DFT results

[r²SCAN ΔSCF on r²SCAN+rVV10 geometries] HfO₂(001) (monoclinic, fluorinated, bridging F: 7.6 nm⁻²), surface Hf atom (bonded to 4 O and 2 F, and to Cl of the adsorbate; 1.1 Å below the adsorbate-free surface's top heavy atom) beside intact adsorbed ZrCl4, coverage 0.95 per nm² (remark: its lab check passed, but had no case like this; one of several forms of this termination; the surface is metastable, as it has a lower form; its calibration, in a metal, may not carry over; less sure for a transition metal in a compound): Hf 4f7/2 binding energy (referenced to the vacuum level of the adsorbate-free surface, calibrated to one measured line) = 23.01 eV